Calculated properties

crystal & symmetry & system & functional & remark & result \\
\hline
reaction Rh(Me-amd)(CO)2* → Rh(Me-amd)(CO)* + CO* on Rh(111) precovered with 10.2 H per nm² & - & 1.57 nm² cell, Me-amd: N,N'-dimethylacetamidinate & harmonic transition-state theory on rev-vdW-DF2 & this method missed its lab check on clean surfaces' barriers; may be too fast, as any rise to the separated fragments isn't counted & log10 of the reaction probability per collision from the gas (300 °C, if the layer doesn't block it) 0.0 \\
rutile (titania) & - & Al_{Ti}-F_{O} pair, charge -1, spin 1/2, about C1 symmetry, nucleus: Ti with 6 O at 1.88 to 2.06 Å, 2.89 Å from the atom with the most spin & DD-PBE0 on HSE06 geometries & - & net spin on the atom (in its Voronoi cell) 0.100 electrons \\
amorphous In-Ga oxide (In:Ga = 2:1) & - & O atom (neighbours In at 2.16 Å (which has 5 O), In at 2.17 Å (5 O), In at 2.21 Å (5 O), In at 2.31 Å (6 O); 2.88 Å from the defect) at an O vacancy holding two H (charge 0; as two H on metals; the missing O was bonded to 4 In; nearest metals In at 2.2 Å, In at 2.2 Å, In at 2.3 Å, In at 2.4 Å and Ga at 3.7 Å) & r2SCAN meta-GGA & such values missed their lab check; a learned potential made the glass & quadrupole coupling C_Q of ¹⁷O -3.10 MHz; field-gradient asymmetry η 0.69 \\
4-atom Ru cluster on TiN(111) capped by 1 ML NH occupying the N sites of the following layer & - & lowest-energy structure found, unreacted with the surface & r²SCAN+rVV10 & this method missed its lab check; a much lower form counts as reacted only by a slightly stretched bond; the intact adatom is only metastable; rests on an intact structure that is metastable against reacting with the surface; an idealized termination & energy to detach one atom as an isolated adatom 1.72 eV \\
bond-breaking step CH3CH2I* → C2H5* + iodine adatom on molybdenum (110) with a preadsorbed (CH3)3CN density of 2.9 nm⁻² & - & 1.75 nm² of surface per periodic cell & harmonic transition-state theory on RPBE//rev-vdW-DF2 & - & log10 of the backward rate constant in s⁻¹ (300 °C, per site at unit coverages) -3.3 \\
clean Al(111) & - & surface Al atom (bonded to 9 Al, and to C of the adsorbate; 0.3 Å above the adsorbate-free surface's top heavy atom) beside intact adsorbed hexafluorobutadiene, areal coverage of 0.91 per square nanometer & PBEsol ΔSCF on r²SCAN+rVV10 geometries & its lab check passed, but had no case like this; at best metastable, as a reacted form is lower & core-level Al 2p3/2 binding energy (from the Fermi level, calibrated to one measured line) 72.59 eV; core-level Al 2p3/2 binding-energy shift (relative to the substrate's own line) -0.06 eV \\
(0001)-oriented hexagonal La2O3 with a hydroxylated surface carrying 10.0 OH sites per nm² & - & N atom (in C4H12N2Ti; bonded to 2 C and Ti; accepting an H bond from O; one of 2 alike) of the adsorbed product of the step O-H* + O-Ti(NMe2)3* → (O)2Ti(NMe2)2* + HNMe2 (earlier: Ti(NMe2)4 binds at O-H and loses NMe2 as HNMe2), areal coverage of 0.83 per square nanometer & r²SCAN on r²SCAN+rVV10 geometries & one of several forms of this termination; the surface is metastable, as it has a lower form; the product may have lower forms & Bader charge of N (ground state) -1.30 e; range of the initial-state N 1s shifts over the like atoms (highest less lowest) 0.07 eV \\
the aqueous cleavage of the Ge-Ge bond of Ge(OH)2-Ge on an edge of a ten-atom cage cut from germanium and capped with H, as on a (100) face (a cluster model of germanium) by OH⁻ & - & 3 further explicit waters, etchant at 1 mol/L, associative path & ωB97M-V/SMD//B3LYP-D4 & this method missed its lab check & Gibbs energy of the reactant complex relative to the separated reactants (25 °C) 5.9 kJ/mol; Gibbs energy of the first transition state relative to the separated reactants (Ge-O forms, 25 °C) 37.8 kJ/mol; Gibbs energy of the first intermediate relative to the separated reactants (adduct, 25 °C) 29.3 kJ/mol; Gibbs energy of the second transition state relative to the separated reactants (Ge-Ge breaks, 25 °C) 54.9 kJ/mol; Gibbs energy of the second intermediate relative to the separated reactants (with the bond broken and a new group on the center, 25 °C) 30.3 kJ/mol; Gibbs energy of the third transition state relative to the separated reactants (H transfer, 25 °C) 76.0 kJ/mol \\
gaseous Ir(MeCp)(C4H6) & - & name: (butadiene)(methylcyclopentadienyl)iridium & binary-encounter-Bethe (BEB) theory on G0W0 levels//ωB97X-D3(BJ) & not checked against measurements & electron-impact ionization rate coefficient (Maxwellian electrons, kT = 2 eV) 2.2e-15 m³/s; electron-impact ionization rate coefficient (Maxwellian electrons, kT = 3 eV) 1.2e-14 m³/s; electron-impact ionization rate coefficient (Maxwellian electrons, kT = 5 eV) 6.2e-14 m³/s; electron-impact ionization rate coefficient (Maxwellian electrons, kT = 10 eV) 2.7e-13 m³/s \\
adsorbed ClF3 on fluorinated bixbyite-phase Y2O3(111) with a bridging F density of 3.1 nm⁻² & - & coverage 0.52 per nm², reacted: split into F2Cl (on Y) and F (on Y), 1 Cl-F bond opened & HSE06-D3//r²SCAN+rVV10 & not checked against measurements; other products may be lower & reactive adsorption energy from the gas (negative if exothermic) -4.31 eV \\
reaction Ru(chd)(CO)3* → Ru(chd)(CO)2* + CO* on Al-terminated RuAl(100) precovered with 6.2 CH3 per nm² & - & 1.61 nm² cell, chd: 1,3-cyclohexadiene & r²SCAN+rVV10//rev-vdW-DF2 & the same calculation in rev-vdW-DF2 missed its lab check on clean surfaces' barriers & activation barrier from the adsorbed reactant 1.63 eV; energy of the transition state relative to the gas-phase reactant 0.73 eV; energy of the transition state less that on the clean surface, both relative to the gas 1.63 eV \\
aqueous-phase HCl attack cleaving the Mo–N linkage of the MoO2(OH)-NHMoO2OH cluster representing an oxidized molybdenum nitride surface & - & reactants plus 3 explicit H2O, preformed etchant complex conc. 1 M, incoming group attaches to the metal first & ωB97M-V/C-PCM//B3LYP-D4 & this method missed its lab check; the metal has fewer neighbors than in many solids, so may react far more easily than its film; the metal may hold too few waters; ωB97M-V's barriers on metals are below measured ones; forms with a further bridge, which can be much lower, were left out & Gibbs energy barrier at 25 °C (largest rise from the reactants or any minimum reached first) 34.7 kJ/mol; log10 of the Eyring rate per bond in s⁻¹ (25 °C, 1 mol/L of preassociated etchant) 6.7 \\
GaSb & F-43m & in uniaxial strain normal to (100), lateral lattice held & r2SCAN meta-GGA & - & true tensile stress (at 1.2% tensile strain) 1.01 GPa; true tensile stress (at 3% tensile strain) 2.46 GPa; true tensile stress (at 6% tensile strain) 4.70 GPa; true tensile stress (at 9% tensile strain) 6.73 GPa; true tensile stress (at 12% tensile strain) 8.49 GPa; true tensile stress (at 15% tensile strain) 9.97 GPa \\
the reactant complex of the gas-phase abstraction Cu(P(CH3)3)(acac) + O → Cu(P(CH2)(CH3)2)(acac) + OH & - & triplet; acac: acetylacetonate & r²SCAN-D4//ωB97X-D3(BJ) & not checked against measurements & enthalpy at 298 K relative to the separated reactants -200.7 kJ/mol \\
monoclinic zirconium oxide & P2_1/c & Nb_{Zr}-F_{i} pair, charge +1, spin 1/2, about C1 symmetry, nucleus: O with 3 Zr at 2.07 to 2.17 Å and 1 O at 2.25 Å, 2.25 Å from the atom with the most spin & DD-PBE0 on HSE06 geometries & a lower, rearranged state exists & isotropic ¹⁷O hyperfine coupling a -44.9 MHz; axial ¹⁷O hyperfine coupling b (A∥ = a + 2b) -30.9 MHz; quadrupole coupling eQVzz/h of ¹⁷O -2.52 MHz; net spin on the atom (in its Voronoi cell) 0.183 electrons \\
a regular Si-Si bond near the interface of SiO2 on Si0.75Ge0.25(001) strained to Si & - & 1.5 Å into the Si0.75Ge0.25 from interface 1, total charge 0, reaction: Si-Si + H2O → Si-OH + H-Si & r²SCAN + transition-state theory with a kT/h prefactor & one path at one site in one model; a route with other bond changes is lower; HSE06 and r2SCAN have different tops; not checked against measurements & log10 of the zero-point-corrected forward rate per second (at 125 °C) -26.5; log10 of the zero-point-corrected forward rate per second (at 400 °C) -10.2; log10 of the zero-point-corrected reverse rate per second (at 125 °C) -28.1; log10 of the zero-point-corrected reverse rate per second (at 400 °C) -11.1 \\
In-Ga-O in the amorphous phase (In:Ga at. ratio 3:1) & - & O atom (neighbours In at 2.14 Å (which has 5 O), In at 2.21 Å (5 O), In at 2.27 Å (5 O), In at 2.31 Å (6 O)), defect-free, melt-quenched sample 6 & r2SCAN meta-GGA & not checked against measurements; a learned potential made the glass & initial-state O 1s binding-energy shift (relative to its element's mean in the defect-free film) 0.07 eV \\
o-HfO2(100) on a-SiO2 & - & Hf atom (bonded to 1 H at 1.95 Å and 7 O at 2.02 to 2.35 Å; bonded to the added H; 1.0 Å into the orthorhombic HfO2 from the interface) at interstitial H (charge -1; 1.1 Å into the orthorhombic HfO2 from the interface) in a stack & HSE06 hybrid DFT & one small model of the interface & intrinsic-atomic-orbital (IAO) charge of Hf (ground state) 1.48 e \\
Sn atom dissolved interstitially in amorphous Ru72B28 & - & largest interstitial voids as initial sites, relaxed, arithmetic mean over sites & r2SCAN meta-GGA & this method missed its lab check; a learned potential made the glass; other atoms move most in some hops; single hops understate the barrier to diffusion & barrier of the easiest single hop 2.23 eV \\
bulk GaSb (F-43m) in which Sn substitutes for 6.25% of the Ga (N_Sn = 1.1×10²¹ cm⁻³) & - & periodic dopant array, charge state q = 0, cell fixed to the undoped r2SCAN+rVV10 lattice, no SOC & LAK on r²SCAN geometries & not checked against measurements; the sampled k-points may miss some valleys & Fermi level above the conduction band edge (undoped host with as many electrons in jellium) 0.566 eV \\
diamond cubic silicon & Fd-3m & S_{Si}-N_{i} pair, charge 0, Cs symmetry, local vibrational mode: the 3rd highest of 3 & r2SCAN meta-GGA & a nearby empty level may soften the modes too much; may depend on the cell's size and k-points & harmonic wavenumber 602 cm-1; harmonic wavenumber (¹⁵N in place of ¹⁴N at the defect's N) 600 cm-1; harmonic wavenumber (³⁰Si in place of ²⁸Si at a Si 1.77 Å from the defect's N) 592 cm-1 \\
a-SiO2-coated a-InGaZnO4 (model structure 2) & - & In atom (bonded to 6 O at 2.11 to 2.48 Å; 3.6 Å from the defect's centre; 0.3 Å into the amorphous InGaZnO4 from the interface) at an O vacancy with added H (charge +3; 0.6 Å into the amorphous InGaZnO4 from the interface) in a stack & r²SCAN ΔSCF on HSE06 geometries & atoms' shifts narrowly missed their lab check; one small model of the interface; includes a wider rearrangement of the stack; atoms move off their sites; the passivant doesn't stay bonded at the defect & core-level In 3d binding-energy shift (relative to the same atom without the defect) 1.14 eV \\
gas-phase silylation reaction NbBr5 + SiHCl3 → Nb(SiCl3)Br4 + HBr & - & - & PW6B95-D3(BJ)//ωB97X-D3(BJ) & not checked against measurements; an atom bridges the metal and another atom in the product & reaction enthalpy at 298 K 86.3 kJ/mol \\
gas-phase dissociative electron attachment e⁻ + Zr(OMe)4(NCMe) → Zr(OMe)3(NCMe) + OCH3⁻ & - & NCMe: acetonitrile & B2GP-PLYP-D3(BJ)//ωB97X-D3(BJ) & not checked against measurements & thermochemical threshold energy at 0 K 2.75 eV \\
Nb3Al & Pm-3n & free-standing 0.46 nm diameter [110] nanowire, 7 atoms per repeat, as Al2Nb5 & RPBE on rescaled r²SCAN geometries & this method missed its lab check on elements' work functions & work function 3.70 eV \\
periclase (magnesia) & - & Al_{i}, charge state +1 & DFT (PBEsol) & - & on-site force constant of Al (softest direction) 20.0 eV/Å²; on-site force constant of Al (intermediate direction) 20.0 eV/Å²; on-site force constant of Al (stiffest direction) 27.1 eV/Å² \\
reaction Al(hfac)* → Al* + hfac* on Al-terminated θ-CuAl2(001) precovered with 8.2 F per nm² & - & 1.83 nm² cell, hfac: hexafluoroacetylacetonate & RPBE//rev-vdW-DF2 & this method puts whole depositions too far uphill; the surface itself rearranges; the layer rearranges into a lower form than its reference; an adsorbed state may be short-lived; may include a further rebuilding of the surface & reaction energy (each species adsorbed separately) 0.54 eV \\
Pd substituted at the Ta position in non-crystalline Ta50C25N25 & - & unweighted average over sites & PBEsol on r²SCAN geometries & not checked against measurements; a learned potential made the glass; some hops differ from the host atom's; only 2 sites gave a value; sites were chosen for an easy hop of the host's atom & binding energy to a neighbouring Ta vacancy (positive if they attract) -0.48 eV \\
bare Co(0001) & - & C atom (bonded to 2 C and S, and to Co of the surface) of intact adsorbed PhSH, coverage 1.19 per nm² & PBEsol ΔSCF on r²SCAN+rVV10 geometries & not checked against measurements; at best metastable, as a reacted form is lower & core-level C 1s binding-energy shift (relative to C bonded to 2 C and S in gaseous PhSH, after adding the adsorbate-free surface's work function) -1.18 eV \\
In-Zn-O in the amorphous phase (In:Zn at. ratio 5:1) & - & O atom (neighbours Zn at 1.88 Å (which has 4 O), In at 2.02 Å (5 O), In at 2.08 Å (6 O); 3.49 Å from the defect) at an O vacancy (charge +2; the missing O was bonded to 4 In; nearest metals In at 2.3 Å, In at 2.7 Å, In at 2.7 Å, In at 2.9 Å and In at 3.5 Å), 1 eV broadening, energies calibrated against the measured ZnO peak & r²SCAN with a full core hole & not checked against measurements; a learned potential made the glass; includes a lasting rearrangement of the glass & peak cross-section of the O K-edge absorption (1st of 5 peaks) 0.88 Mb; peak cross-section of the O K-edge absorption (2nd of 5 peaks) 0.64 Mb; peak cross-section of the O K-edge absorption (3rd of 5 peaks) 0.69 Mb; peak cross-section of the O K-edge absorption (4th of 5 peaks) 0.67 Mb; peak cross-section of the O K-edge absorption (5th of 5 peaks) 0.40 Mb \\
indium aluminum arsenide (InAl3As4) & P-43m & Si_{As}, alloy with ordered site occupancies & DD-RSH-CAM & not converged with the cell's size; this method missed its lab check on levels & zero phonon line (electron capture at charge 0) 1.86 eV; relaxation energy (electron capture at charge 0) 0.28 eV; mean phonon energy (electron capture at charge 0) 32 meV; lower bound on the Huang Rhys factor (electron capture at charge 0) 8.9; classical barrier to nonradiative capture (electron capture at charge 0) 2.19 eV; emission peak if radiative (electron capture at charge 0) 1.57 eV \\
c-boron nitride & - & v_{N}, overall spin moment 0 μB when the defect charge is +1, 1 μB when it is 0 & r²SCAN + one-dimensional multiphonon theory with HSE06 coupling & the carrier changes its orbital on the way; from an extrapolated curve; other routes probably dominate; such values missed their lab check badly, and real capture can be far faster & direct multiphonon capture cross-section at 300 K (electron capture at charge +1) 3.7e-16 cm² \\